Simulation summary

Q: What does MS0 give for cubic Xe (xenon) in Fm-3m (started as R-3m)?
A: The energy relative to fcc is 0.00 meV per atom.